Computed values

| Crystal | Symmetry | System | Functional | Remark | Result |
|---|---|---|---|---|---|
| α-cristobalite SiO2(101) with 4.9 Q3 silanols (single Si-OH) per nm² | - | reaction O-H* + CoCl2(tmeda) → O-CoCl(tmeda)* + HCl (first ligand exchange; tmeda = tetramethylethylenediamine), 1.63 nm² supercell | r2SCAN+rVV10 | - | zero-point correction to the adsorption energy before reaction 0.00 eV; zero-point correction to the reaction energy (from the separated reactants to the separated products) -0.13 eV |
| amorphous 1:4:1 indium-gallium-zinc oxide | - | Ga atom (bonded to 4 O; 3.83 Å from the defect) at an O vacancy holding two H (charge 0; as two H on metals; the missing O was bonded to 3 Ga and 1 Zn; nearest metals Ga at 1.7 Å, Ga at 2.0 Å, Ga at 2.4 Å, Zn at 2.7 Å and Ga at 3.5 Å) | r²SCAN | not checked against measurements; a learned potential made the glass; with the core hole its sign may differ | initial-state Ga 1s binding-energy shift (relative to its element's mean in the defect-free film) -0.40 eV; initial-state Ga 1s binding-energy shift (relative to the same atom without the defect) 0.12 eV |
| ligand exchange between [TaF(OH)5]⁻ and HF yielding [TaOF2(OH)2(H2O)]⁻ and H2O in aqueous solution | - | - | DLPNO-CCSD(T)/CBS//B3LYP-D4 plus ωB97M-V/SMD solvation with no outer waters | not checked against measurements, and ωB97M-V/SMD's mean absolute error on binding constants is 9.3 log units | log10 of the equilibrium constant at 25 °C 13.9 |
| 4H-carborundum | - | As–H defect pair (As_Si–H_i), k-type Si site, M = 0 μB (q = +2), M = 1 μB (q = +1), metastable structure at q = +2 | r²SCAN | one charge is never the lowest (negative U); the pair isn't bound at some charges | mass-weighted displacement ΔQ between the charge states (+2/+1) 2.62 amu^½ Å; largest displacement of an atom between the charge states (+2/+1) 1.91 Å |
| otherwise adsorbate-free Si0.5Ge0.5(001) 2×1 surface, epitaxially strained to Si (−2.0%) | - | reaction SH* → S* + H* (decomposition of an adsorbed fragment; the group's H moves to a surface Si atom that is two bonds from its site) at the two atoms of one dimer (Si-SH and Si-H), 2.36 nm² supercell | HSE06-D3(BJ)//r2SCAN+rVV10 | not checked against measurements; one random arrangement of the alloy; the reference surface relaxed to a lower form | reaction energy 0.35 eV; reaction energy (to the product, at the best site found) -0.26 eV |
| α-aluminum(III) oxide | R-3c, No. 167 | F–Mg defect pair (F_O–Mg_Al), charge +1, spin 1/2, about C1 symmetry, nucleus: Al with 6 O at 1.85 to 1.95 Å, 1.94 Å from the atom with the most spin | r2SCAN on HSE06 geometries | HSE06, which gave the structure, may spread the hole too far; the isotropic part lacks core polarization | isotropic ²⁷Al hyperfine coupling a -13.5 MHz; axial ²⁷Al hyperfine coupling b (A∥ = a + 2b) 0.61 MHz |
| bare Ru(0001) | - | band of the wag of NH2 bonded to two Ru (one mode per cell) at the reacting site after the step NH3 → NH2* + H* (NH3 dissociates at a bond to H), 1.0 nm² cell | PBEsol | not checked against measurements; the product may have lower forms | infrared intensity (per cell, field normal to the surface) 0.1 km/mol |
| tetragonal hafnium(IV) oxide | - | Ir on the Hf site (Ir_Hf) | r2SCAN with HSE06 band edges | spin-orbit coupling matters here, and is left out; less sure for a partly filled d or f shell; the host's gap may be too narrow | transition level above valence band (-1/-3) 3.56 eV; transition level below conduction band (-1/-3) 2.81 eV |
| [Ti(C2O4)(H2O)4]⁺(aq) | - | octahedral, doublet, ligand bound by 2 carboxyl O; ligand, in any protonation state: oxalate | B3LYP-D4/C-PCM with no outer waters | - | shortest bond length from Ti to the ligand's carboxyl O 1.983 Å; longest bond length from Ti to the ligand's carboxyl O 2.028 Å; shortest bond length from Ti to water 2.075 Å; longest bond length from Ti to water 2.105 Å |
| NH-terminated TiN(111) (1 ML of NH on the sites of the next N layer) | - | F atom (bonded to Ti of the surface; accepting an H bond from N; one of 2 alike) of reacted SF6 (split into F4S (with no bond to the surface) and 2 × F (on Ti)), coverage 1.08 × 10¹⁴ cm⁻² | RPBE ΔSCF on r2SCAN+rVV10 geometries | not checked against measurements; an idealized termination; other products may be lower | core-level F 1s binding-energy shift (relative to F bonded to S in gaseous SF6, after adding the adsorbate-free surface's work function) -8.34 eV |
| β-Si3N4(10-10) surface terminated with 4.5 NH2 and 4.5 NH per nm² | - | band of the rock of NH2 bonded to Si (the higher in wavenumber of 2 such; 2 modes per cell) at the reacting site after the step N-H* + HfCl4 → N-HfCl3* + HCl, 1.3 nm² surface cell | r2SCAN+rVV10 | such values missed their lab check in r2SCAN+rVV10; the product may have lower forms | harmonic wavenumber of the band's lowest mode 926 cm-1; harmonic wavenumber of the band's highest mode 933 cm-1 |
| the reaction MoO2(acac)2* → MoO(acac)2* + O* on Mo(110) precovered with 9.1 CO per nm² | - | 1.75 nm² cell, acac: acetylacetonate | RPBE//rev-vdW-DF2 | the barrier may be too high, as the path starts above the reactants' lowest state; it binds differently on the clean surface | energy of the transition state less that on the clean surface, both relative to the gas 3.97 eV |